The (11-20) surface of In5P2AsSb2 [R3m] (8.7 Å film) was studied in HSE03, where its valence band maximum below the vacuum level equals 5.13 eV.